BiSbSeTe2 (R3m, rhombohedral), atomically thin sheet, 3 monolayers | PBE+D3(BJ) (remark: doubtful) | valence band maximum below the vacuum level 4.9 eV
VW2, film with its surfaces parallel to the (001) planes, film thickness ~13 Å, {110}-oriented with respect to the parent cubic axes, Cr in place of the outermost W | PBEsol | density of states N(E) averaged over approximately EF ± 0.2 eV 0.890 states/eV per atom
Na2TaNbO6 (R-3, rhombohedral), (11-20) slab, thickness t = 11.0 Å | PBEsol | valence band maximum below the vacuum level 6.5 eV
fcc platinum, (001) slab, thickness t = 4.0 Å | PBE | γ_surf 1.9 J/m2; vs experiment: Pt (Fm-3m): mean surface energy = 2.28 J/m² (solid at melting point)
GaAl2Sb2As (Imm2, orthorhombic), (100) slab, thickness t = 4.3 Å | r2SCAN | electron affinity 3.6 eV
Mg2ZnHgSeTe3 (Pm, monoclinic) | PBE (remark: doubtful: it includes the strain energy of another functional's geometry) | mixing energy relative to Mg2Hg2SeTe3 and Mg2Zn2SeTe3 in the Pm structure 6.792 meV atom⁻¹
KRb3Ta4O12 (Cm, monoclinic) | LDA (remark: doubtful: it includes the strain energy of another functional's geometry) | mixing energy relative to RbTaO3 and KTaO3 in the C2/m structure 0.055 meV atom⁻¹
AlB5N6 (P31m), neutral B vacancy (site 2 of 2), 36-atom cell | PBE+D3(BJ) | cell spin magnetic moment 3 μB | maximum spin magnetic moment on a single atom 0.464 μB
tetragonal strontium hafnate (I4/mcm, tetragonal), Bi incorporated on the Sr sublattice (Bi_Sr), 1 out of 8 | PBE | lattice parameter along the a axis 5.794 Å | length of lattice vector c 8.345 Å | average of the 8 shortest interatomic distances from the doping site 2.834 Å | relative change in volume per atom 0.145 %
GaAlS3 (Cc, monoclinic) | PET-MAD-S 1.6 (machine-learned potential) | lowest q = 0 optical phonon frequency ν_opt (minus sign if imaginary) 81.12 cm⁻¹
γ-gallium selenide (R3m, rhombohedral), neutral antisite Ga on the Se sublattice (Ga_Se) (site 1 of 2), 28-atom supercell at +2% (0001) epitaxial strain | PBEsol+D3 | cell spin magnetic moment 0.992 μB | maximum spin magnetic moment on a single atom 0.222 μB
Hf2ZrC3 (Immm), (001) surface, 19.6 Å film | PET-OMat-S (machine-learned potential) | γ_surf 3.3 J/m2